interstitial H near the interface of amorphous Al2O3 on β-Ga2O3(-201), 4.2 Å into the amorphous Al2O3 from interface 2, bonded to 1 O at charge +1, bonded to 2 Al at charge -1 by HSE (remark: one site in one model; one charge is only metastable; this method missed its lab check) -> charge transition level (CTL) +1/0 with the β-Ga$_{2}$O$_{3}$ VBM set to zero 6.47 eV, transition level below conduction band of β-Ga2O3 (+1/0) -2.28 eV, thermodynamic charge-state transition energy (+1/0) measured from the valence band top of amorphous Al$_{2}$O$_{3}$ 5.76 eV, (+1/0) charge transition level below the CBM of amorphous Al$_{2}$O$_{3}$ -0.32 eV
an O vacancy near the interface of amorphous SiO2 on β-Ga2O3(-201), 3.0 Å into the β-Ga2O3 from interface 2, at a site bonded to 4 Ga by HISS (remark: one site in one model; the same calculation in HSE06 missed its lab check) -> charge transition level (CTL) 0/-1 with the β-Ga$_{2}$O$_{3}$ VBM set to zero 5.06 eV